{"formula": "Zr4Se3Te5", "sg": "No. 6", "xc": "DFT-LDA", "remark": "doubtful: it includes the strain energy of another functional's geometry", "energy of formation [eV per atom]": -1.09}
{"formula": "layered antiperovskite Na4OI2", "xc": "MS-PBEl", "remark": "doubtful: it includes the strain energy of another functional's geometry", "energy of formation [eV per atom]": -1.31}
{"formula": "SrSiV2O8", "sg": "No. 147", "xc": "HSE06 hybrid DFT", "remark": "doubtful: it includes the strain energy of another functional's geometry", "energy of formation [eV per atom]": -2.73}
{"formula": "CaIrP", "sg": "No. 109", "xc": "vdW-DF-C09", "remark": "doubtful: it includes the strain energy of another functional's geometry", "energy of formation [eV per atom]": -0.95}
{"formula": "In3GaAs2Sb2", "sg": "C2/m", "xc": "PET-MAD-S 1.6 (machine-learned potential)", "energy of formation [eV per atom]": -0.05}
{"formula": "Y6Al2O", "sg": "No. 225", "xc": "DFT-LDA", "remark": "doubtful: it includes the strain energy of another functional's geometry", "energy of formation [eV per atom]": -0.91}
{"formula": "Al2SbP", "sg": "No. 122", "xc": "mBEEF", "remark": "doubtful: it includes the strain energy of another functional's geometry", "energy of formation [eV per atom]": -0.39}
{"formula": "TiW2NbSe8", "sg": "No. 187", "xc": "r2SCAN meta-GGA", "remark": "doubtful: it includes the strain energy of another functional's geometry", "energy of formation [eV per atom]": -0.82}